{"compound": "rhombohedral Hf₄C₃", "space_group": "R3̄m", "method": "r2SCAN meta-GGA", "formation energy [eV atom⁻¹]": -1.00}
{"compound": "orthorhombic Na₅RbAs₂", "space_group": "Immm", "method": "HSE06 hybrid DFT", "formation energy [eV atom⁻¹]": -0.43}
{"compound": "orthorhombic SnRh₆Mg₅", "space_group": "Cmmm", "method": "DFT (PBEsol)", "formation energy [eV atom⁻¹]": -0.51}
{"compound": "TlHCl2", "space_group": "P21/m", "method": "SCAN+rVV10", "formation energy [eV atom⁻¹]": -0.87}
{"compound": "rhombohedral Ti₂PS₂", "space_group": "R3̄m", "method": "DFT-LDA", "remark": "doubtful: it includes the strain energy of another functional's geometry", "formation energy [eV atom⁻¹]": -1.37}
{"compound": "cubic RhPS", "space_group": "P2₁3", "method": "DFT (PBEsol)", "formation energy [eV atom⁻¹]": -0.84}
{"compound": "corundum-type indium(III) oxide", "method": "HSE06 hybrid DFT", "formation energy [eV atom⁻¹]": -1.65, "experiment": "formation enthalpy -925.92 kJ/mol (α, 298 K)"}
{"compound": "cubic InPdPtSc", "space_group": "F4̄3m", "method": "HSE06 hybrid DFT", "remark": "doubtful: it includes the strain energy of another functional's geometry", "formation energy [eV atom⁻¹]": -1.10}